Calculations on B on Ga's site next to Mn on Ga's site in wurtzite GaN [P63mc] (charge -1, spin 5/2, about C1 symmetry, nucleus: Ga with 4 N at 1.91 to 1.96 Å, 3.2 Å from the atom with the most spin) with DFT-HSE06 yield a quadrupole coupling eQVzz/h of ⁶⁹Ga of -9.27 MHz, a field-gradient asymmetry η of 0.18, a net spin on the atom (in its Voronoi cell) of 0.006 electrons, a net s spin on the atom (in its PAW sphere) of 0.002 electrons, a net p spin on the atom (in its PAW sphere) of 0.002 electrons and a net d spin on the atom (in its PAW sphere) of 0.002 electrons.

Calculations on N on O's site next to Zn on Ga's site in β-Ga2O3 [C2/m] (charge +2, spin 1, on the Ga site with 4 O at a mean 1.84 Å and the O site with 3 Ga at a mean 1.91 Å, about C1 symmetry, nucleus: Ga with 5 O at 1.89 to 2.05 Å, 3.05 Å from the atom with the most spin) with DFT-HSE06 (remark: the ground state is unsure) yield a quadrupole coupling eQVzz/h of ⁶⁹Ga of 28.1 MHz, a field-gradient asymmetry η of 0.79, a net spin on the atom (in its Voronoi cell) of 0.008 electrons, a net s spin on the atom (in its PAW sphere) of 0.001 electrons, a net p spin on the atom (in its PAW sphere) of 0.003 electrons and a net d spin on the atom (in its PAW sphere) of 0.002 electrons.